Calculated properties

Compound; Case; Method; Remark; Base-10 logarithm of the diffusivity prefactor D_0 in cm²/s in the +1 charge state, 100–400 °C
H interstitial in amorphous In-Ga-Zn-O (In:Ga:Zn = 3:1:1); 168-atom sample no. 2; r²SCAN + transition-state theory; "a learned potential made the glass; the activation energy is too high, to judge by measurements"; -1.5
H interstitial in amorphous In-Ga-Zn-O (In:Ga:Zn = 10:1:1); 177-atom sample no. 1; HSE06 + transition-state theory with r²SCAN prefactors; "a learned potential made the glass; the activation energy is too high, to judge by measurements"; -0.7